r2SCAN with HSE06 band edges run on LiNbO3-type lithium tantalate, Sb dopant on a Ta site (Sb_Ta), Δμ_i = 0 for all elements, relative to the elemental phases (remark: not checked against measurements) finished: defect formation enthalpy with the Fermi energy at midgap = 5.56 eV, preferred defect charge q with the electron chemical potential at mid-gap = 0.00 e
r2SCAN with HSE06 band edges run on monoclinic zirconium oxide, La dopant on a Zr site (La_Zr), Δμ_i = 0 for all elements, relative to the elemental phases (remark: not checked against measurements) finished: defect formation enthalpy with the Fermi energy at midgap = 2.24 eV, preferred defect charge q with the electron chemical potential at mid-gap = -1 e
rev-vdW-DF2 with HSE06 band edges run on Ge4Se3S in P-1, F on S's site, an ordered alloy, with the pure elements as reservoirs (remark: not checked against measurements) finished: defect formation enthalpy with the Fermi energy at midgap = -1.43 eV, preferred defect charge q with the electron chemical potential at mid-gap = 1 e
HSE run on alpha-Ga2O3 in R-3c, As on O's site, with the pure elements as reservoirs (remark: not checked against measurements) finished: defect formation enthalpy with the Fermi energy at midgap = 5.84 eV, preferred defect charge q with the electron chemical potential at mid-gap = 5 e, defect formation energy of the +5 charge state for E_F at the valence band edge = -5.76 eV, defect formation energy of the +4 charge state for E_F at the valence band edge = -3.37 eV, defect formation energy of the +3 charge state for E_F at the valence band edge = -0.77 eV, defect formation energy of the +1 charge state for E_F at the valence band edge = 4.97 eV
HSE run on β-silicon nitride, interstitial Ta (Ta_i), Δμ_i = 0 for all elements, relative to the elemental phases (remark: a lower state may be missing; a hybrid suits this metal reservoir poorly; not checked against measurements) finished: defect formation enthalpy with the Fermi energy at midgap = 5.80 eV, preferred defect charge q with the electron chemical potential at mid-gap = 2 e, defect formation energy of the +3 charge state for E_F at the valence band edge = -0.62 eV, defect formation energy of the +2 charge state for E_F at the valence band edge = 0.03 eV, defect formation energy of the +1 charge state for E_F at the valence band edge = 3.16 eV, defect formation energy of the 0 charge state for E_F at the valence band edge = 6.89 eV
rev-vdW-DF2 with HSE06 band edges run on 2H-molybdenum(IV) sulfide, P dopant on a Mo site (P_Mo), Δμ_i = 0 for all elements, relative to the elemental phases (remark: not checked against measurements) finished: defect formation enthalpy with the Fermi energy at midgap = 4.71 eV, preferred defect charge q with the electron chemical potential at mid-gap = -1 e
HSE run on ordered In0.125Al0.875N in Cm, interstitial P (P_i), ordered compound, μ_i set to the pure elements (remark: a lower state may be missing; not checked against measurements) finished: defect formation enthalpy with the Fermi energy at midgap = 5.90 eV, preferred defect charge q with the electron chemical potential at mid-gap = 0.00 e, defect formation energy of the +3 charge state for E_F at the valence band edge = -0.16 eV, defect formation energy of the +1 charge state for E_F at the valence band edge = 3.81 eV, defect formation energy of the 0 charge state for E_F at the valence band edge = 5.90 eV, defect formation energy of the -1 charge state for E_F at the valence band edge = 9.04 eV
rev-vdW-DF2 with HSE06 band edges run on zincblende zinc telluride, H dopant on a Te site (H_Te), Δμ_i = 0 for all elements, relative to the elemental phases (remark: not checked against measurements) finished: defect formation enthalpy with the Fermi energy at midgap = 2.86 eV, preferred defect charge q with the electron chemical potential at mid-gap = 1 e
rev-vdW-DF2 with HSE06 band edges run on tellurantimony (antimony tritelluride), P dopant on a Te site (P_Te), 6c Wyckoff site, 3 Sb neighbors at an average of 3.00 Å, chemical potentials referenced to the elemental phases (Δμ_i = 0) (remark: an unsure finite-size correction; not checked against measurements) finished: defect formation enthalpy with the Fermi energy at midgap = 0.53 eV, preferred defect charge q with the electron chemical potential at mid-gap = -1 e
r2SCAN with HSE06 band edges run on YAG (yttrium aluminum garnet), Mo dopant on an Y site (Mo_Y), Δμ_i = 0 for all elements, relative to the elemental phases (remark: not checked against measurements) finished: defect formation enthalpy with the Fermi energy at midgap = 6.36 eV, preferred defect charge q with the electron chemical potential at mid-gap = 1 e
rev-vdW-DF2 with HSE06 band edges run on h-BN in P63/mmc, Rh on B's site, with the pure elements as reservoirs (remark: not converged with the cell's size; not checked against measurements) finished: defect formation enthalpy with the Fermi energy at midgap = 7.44 eV, preferred defect charge q with the electron chemical potential at mid-gap = 0.00 e
r2SCAN with HSE06 band edges run on α-germanium, interstitial Pt (Pt_i), Δμ_i = 0 for all elements, relative to the elemental phases (remark: an unsure finite-size correction; a lower state may be missing; not checked against measurements) finished: defect formation enthalpy with the Fermi energy at midgap = 1.70 eV, preferred defect charge q with the electron chemical potential at mid-gap = 0.00 e